DFT results

crystal & symmetry & system & theory & remark & result \\
\hline
NbSSe & P-6m2 & ordered, space group P-6m2, 35% unlike pairs & LDA & doubtful: it includes the strain energy of another functional's geometry & ΔE$_{f}$ -1.1 eV atom⁻¹ \\
In$_{2}$Ga$_{3}$N$_{5}$ & R3m & - & GFN1-xTB (tight binding) & without LO-TO splitting & highest optical phonon frequency at Γ 502 cm⁻¹ \\
DyEu$_{4}$Tl$_{2}$In & I4/mcm & - & PBE+U & - & V/N 35 Å³ per atom \\
GaAlNAs & Pmm2 & - & PET-OMat-S (machine-learned potential) & - & V/N 17 Å³ per atom \\
Ti$_{3}$CrN$_{4}$ & Pm-3m & - & r²SCAN & - & ΔE$_{f}$ -1.7 eV atom⁻¹ \\
TiNbN$_{2}$ & P4/mmm & under uniaxial strain of -0.8% in the [001] direction & GGA-PBE & - & energy difference ΔE with respect to the unstrained lattice 1.148 meV/atom; σ (uniaxial, tension positive) -4.679 GPa \\
CdZn$_{3}$S$_{4}$ & P3m1 & - & GGA-PBE & - & unit-cell parameter a 3.923 Å; cell length c 12.96 Å; ρ$_{calc}$ 4.200 g/cm^3; average distance from each atom to its closest neighbor 2.378 Å \\
PZT 50/50 & P4/mmm & P = 10 GPa & TPSS & - & computed E$_{gap}$ 2.3 eV \\
HfSeTe & P-3m1 & - & PET-OMat-S (machine-learned potential) & doubtful: it includes the strain energy of another functional's geometry & ΔE$_{f}$ -0.9 eV atom⁻¹ \\
WRe & Cmmm & (100)-plane biaxial strain: -2% & r²SCAN & - & D(E) averaged from about 0.2 eV below to about 0.2 eV above E$_{F}$ 0.738 states/eV per atom; mean carrier speed at the Fermi energy 7.695 10⁵ m/s; energy difference ΔE with respect to the unstrained lattice 20.06 meV/atom; mean in-plane normal stress in the tension-positive convention -10.54 GPa \\
Li2NbBiSe6 & R-3 & - & AM05 & - & V/N 24 Å³ per atom \\
BaCdSnH$_{2}$ & P3m1 & - & GGA-PBEsol & - & V/N 20 Å³ per atom \\
GaAl3O6 & R3 & +6.75% shear strain between [1-100] and [11-20] & GGA-PBE & - & average distance from each atom to its closest neighbor 1.868 Å; min. Ga–1NN distance 1.903 Å; maximum distance from Ga to its first-shell neighbors 2.155 Å \\
Cd$_{2}$SSe & Cm & (100)-plane biaxial strain: -0.5% & Stillinger-Weber (force field) & - & V/N 26 Å³ per atom \\
LaYTa$_{2}$O$_{8}$ & C2 & - & HSE06@PBE & - & computed minimum direct energy gap 6.066 eV \\
Sb$_{3}$AlB$_{2}$P$_{6}$ & P31m & - & PET-MAD-S 1.6 (machine-learned potential) & - & ΔE$_{f}$ 0.0 eV atom⁻¹ \\